Calculated properties

According to BEEF-vdW, the indium hafnium zirconium nitride InHf$_3$Zr$_2$N$_4$ [#8] has a formation energy of -0.79 eV/atom.